Compound & Space group & Method & Result \\
\hline
PSi$_{2}$Ti$_{6}$ & P-62m, No. 189 & DFT (r2SCAN) & phonon contribution to the basal-plane electrical resistivity at 300 K 60.67 μΩ·cm; phonon-limited resistivity along the c axis at 300 K 14.27 μΩ·cm; λ$_{ep}$ 0.148; conduction-electron mean free path at 300 K 10.36 nm \\
H$_{6}$OsSr$_{2}$ & Fm-3m, No. 225 & r2SCAN+D3(BJ)-ATM & average high-frequency dielectric constant 4.004; static refractive index n(0) averaged over directions 2.001; birefringence n$_{∥}$ − n$_{⊥}$ relative to the optic axis 0.000 \\